Calculated properties

La4Ca3 in I4/mmm; DFT-r2SCAN; unit-cell edge length a 3.813 Å; cell length c 38.45 Å; crystal density 4.014 g/cm³; nearest-neighbor distance averaged over all atoms 3.710 Å; minimum atomic pair distance r_min 3.632 Å
Ag2MgBa2 in P4/mbm; DFT-r2SCAN; unit-cell edge length a 8.494 Å; cell length c 4.666 Å
V3C in Pnma; DFT-r2SCAN; unit-cell edge length a 5.466 Å; b 6.581 Å; cell length c 4.842 Å; crystal density 6.286 g/cm³; nearest-neighbor distance averaged over all atoms 2.127 Å; minimum atomic pair distance r_min 2.090 Å
Yb3InC in Pm-3m, Mg substituting for In, 1 in 8; DFT-r2SCAN (remark: doubtful); unit-cell edge length a 4.895 Å; average of the 12 shortest interatomic distances from the doping site 3.529 Å
Ga3La in C2/m; DFT-r2SCAN; unit-cell edge length a 11.52 Å; b 4.280 Å; cell length c 7.287 Å; crystal density 6.708 g/cm³; nearest-neighbor distance averaged over all atoms 2.687 Å; lattice parameter β (conventional cell) 106.4 °
RuW4Ta5, thin (110)-oriented layer, thickness t ≈ 9 Å; DFT-PBEsol; unit-cell edge length a 4.511 Å; b 16.04 Å; nearest-neighbor distance averaged over all atoms 2.691 Å; geometric thickness (center to center of the outermost atoms) 6.752 Å
MoCa2N3 in P-1, substitutional O on the N site (ON) (site 2 of 3), 1 in every 18 substituted; DFT-r2SCAN; unit-cell edge length a 5.729 Å; b 5.948 Å; cell length c 6.464 Å; average of the 2 shortest interatomic distances from the doping site 2.125 Å; relative change in mean atomic volume -0.389 %
GeSi2C3 in Cm; DFT-HSE06; unit-cell edge length a 10.44 Å; b 3.128 Å; cell length c 4.569 Å